DFT results

compound  system  functional  remark  result
amorphous SiO₂ with 4.1 OH/nm²  MoOCl4 adsorbed on a full inhibitor layer of bis(dimethylamino)dimethylsilane (bound by SiMe2(NMe2)2 + H* → SiC4H12N* + C2H7N; 2.1 per nm²), 1.45 nm² of surface per supercell  transition-state theory on rev-vdW-DF2//r²SCAN+rVV10  not checked against measurements; one patch of a glass that a learned potential made; the adsorbed precursor is ionized, so this holds only at about one per cell; the slab has a lower form; with estimated vibrations  Arrhenius activation energy of molecular desorption at 400 °C 0.67 eV; common logarithm of k_des in s⁻¹ for the molecularly adsorbed species leaving intact at 250 °C 10.1; common logarithm of k_des in s⁻¹ for the molecularly adsorbed species leaving intact at 400 °C 11.6; common logarithm of k_des in s⁻¹ for the molecularly adsorbed species leaving intact at 550 °C 12.5
amorphous Si₃N₄ with surface densities of 4.3 NH₂ and 4.3 NH per nm²  Mo(CO)6 adsorbed on a full inhibitor layer of 1,2,4-triazole (bound by triazole + NH2* → C2H2N3* + NH3; 3.4 per nm²), less one molecule per cell,, 1.16 nm² of surface per supercell  transition-state theory on HSE06-D3(BJ)//r²SCAN+rVV10  not checked against measurements; one patch of a glass that a learned potential made; the slab has a lower form; with estimated vibrations  Arrhenius activation energy of molecular desorption at 250 °C 0.67 eV; common logarithm of k_des in s⁻¹ for the molecularly adsorbed species leaving intact at 150 °C 8.5; common logarithm of k_des in s⁻¹ for the molecularly adsorbed species leaving intact at 250 °C 10.0; common logarithm of k_des in s⁻¹ for the molecularly adsorbed species leaving intact at 350 °C 11.0